According to r2SCAN meta-GGA, Co2Cu2Ag3Al (#99) has a density of states within about 0.4 eV of the Fermi level of 0.532 states/eV per atom and a largest spin moment on one atom of 1.880 μB.
According to HSE06 hybrid DFT, fluorine substituting for oxygen (6-fold site) in A-type Y2O3 (1 in 18) has a computed widest gap near the Fermi level of 5.131 eV and a computed gap between filled and empty levels of 0.000 eV. When undoped Y2O3 (cubic, Ia-3) is measured, the band gap is 5.6 eV.
According to HSE06 hybrid DFT, antimony substituting for tellurium (site 2 of 3) in ordered Mg0.4Cd0.6Se0.4Te0.6 (#8) (1 in 9) has a computed widest gap near the Fermi level of 1.348 eV and a computed gap between filled and empty levels of 0.000 eV.
According to HSE06 hybrid DFT, the (100) Ag13In2 surface (#2) (9.9 Å film) has a density of states within about 0.2 eV of the Fermi level of 0.239 states/eV per atom.
According to HSE06 hybrid DFT, a (101) film of TaAs2 (about 10 Å thick, with Si for the outermost As) has a work function of 4.92 eV.
According to GGA-PBEsol, Ni6Au2Sn4BiSb (P1) has a formation energy of -0.18 eV per atom.
At the r2SCAN meta-GGA level, neutral antisite zinc on the magnesium sublattice (next to 1 Ga, 10 Mg and 1 Zn) in Mg14ZnGa (#187) (48-atom cell, from the pure elements) shows a formation energy of 0.10 eV.
At the WC level, the (0001) Ir2In3 surface (#164) (11.0 Å film) shows a density of states within about 0.2 eV of the Fermi level of 0.562 states/eV per atom.
At the r2SCAN meta-GGA level, a neutral native silicon interstitial in ordered Sn0.0625Si0.9375 (#156) (64-atom cell, Si-rich) (remark: doubtful: a label or description may not fit the structure that was computed) shows a formation energy of 2.95 eV.
At the HSE06 hybrid DFT level, the (100) ordered Cd0.4Zn0.6Se surface (#119) (6.1 Å film) shows an ionization energy of 6.12 eV.
According to vdW-DF3-opt1, Br substituting for S (next to 3 Ta) in Ta2Sn3S2Se8 (P3m1) (1 in 6) has a density of states within about 0.4 eV of the Fermi level of 0.303 states/eV per atom.
According to MACE-MPA-0 (machine-learned potential), Ni2Pt2Al5Si3 (#42) has a shear modulus (Hill average) of 47.55 GPa, a Young's modulus (Hill average) of 127.7 GPa, a highest zone-centre vibration of the computed cell of 340.5 cm⁻¹, an energy of mixing from NiPtAl4 and NiPtSi4 in the P4/mmm structure of -84.79 meV/atom, a Poisson's ratio (Hill average) of 0.343 and a longitudinal speed of sound in a polycrystal of 5.553 km/s.
According to GGA-PBEsol, a neutral vacancy on the arsenic sublattice (site 1 of 4) in Ga4BAs4Sb (#160) (40-atom cell) (remark: doubtful: the moment doesn't fit the electron count, so bands are partly filled on this k-mesh) has a net spin moment of the cell of 0.555 μB and a largest spin moment on one atom of 0.053 μB.
According to MS0, In2Se5 (#87) has a computed smallest direct gap of 1.829 eV.
According to GGA-PBEsol, the (11-20) BaZnSn surface (#194) (9.3 Å film) has an electron affinity of 3.07 eV.
According to r2SCAN+D3(BJ), ordered Ta2CSe1.5S0.5 (#6) has a density of states within about 0.4 eV of the Fermi level of 0.215 states/eV per atom and an energy of mixing from Ta2CS2 and Ta2CSe2 in the R-3m structure of 0.411 meV/atom.
According to r2SCAN meta-GGA, a neutral vacancy on the bromine sublattice (site 1 of 2) in NaAg2SbBr6 (#146) (30-atom cell) has a net spin moment of the cell of 1 μB and a largest spin moment on one atom of 0.410 μB.
According to DFT-LDA, a neutral vacancy on the molybdenum sublattice (next to 3 S and 3 Se) in WMo2S3Se3 (#156) (36-atom cell, from the pure elements) (remark: doubtful: it includes the strain energy of another functional's geometry) has a formation energy of 5.99 eV.
According to SOGGA, the (110) Sc3AuGa2 surface (#123) (7.2 Å film) has a surface energy of 1.41 J/m².
According to r2SCAN+rVV10, the (001) Hf2CoNi6 surface (#12) (17.8 Å film) has a computed band gap of 0.00 eV.
According to EAM (force field), Pd3Ni7 (#187) has an elastic constant C44 of 42.66 GPa and a Poisson's ratio (Hill average) of 0.326.
According to DFT-LDA, the (11-20) Hf4InC2As surface (#187) (5.0 Å film) (remark: doubtful: it includes the strain energy of another functional's geometry) has a surface energy of 2.52 J/m².
According to DFT-LDA, a neutral vacancy on the magnesium sublattice in MgCo (#227) (24-atom cell) (remark: doubtful) has a net spin moment of the cell of 13.79 μB.
At the HSE06 hybrid DFT level, Sb substituting for Si in Cu2SiTe3 (Fdd2) (1 in 4) shows a computed widest gap near the Fermi level of 0.570 eV and a computed gap between filled and empty levels of 0.000 eV.
At the r2SCAN meta-GGA level, Zr4BN3 (Pm-3m) shows a lattice constant a of 4.656 Å.
According to HISS, the (100) AgNbSe3 surface (#63) (6.9 Å film) has a computed smallest direct gap of 1.145 eV.
According to r2SCAN meta-GGA, the (100) surface of InAl2NP2 (Imm2) (5.6 Å film) has an ionization energy of 5.60 eV.
According to r2SCAN meta-GGA, the (110) IrGaGe2 surface (#63) (7.1 Å film) has a mean distance to the nearest neighbour of 2.456 Å, a distance between the film's outermost nuclei of 6.004 Å and a shortest distance between two atoms of 2.410 Å.
According to DFT-LDA, indium substituting for cadmium in ordered CsMg0.5Cd0.5P (#115) (1 in 8) has a substitution energy of 0.63 eV.
According to HSEsol, ordered In0.375Ga0.5Al0.125N (#6) has a computed widest gap near the Fermi level of 1.877 eV and a computed gap between filled and empty levels of 1.877 eV.
At the r2SCAN+D3(BJ) level, SiSbSe3 (#148) shows a hole mass (harmonic mean over directions) of 0.582 m_e.
At the GGA-PBEsol level, ZrTiTe3 (#11) shows a lowest optical phonon at the zone centre (negative if imaginary) of 63.81 cm⁻¹.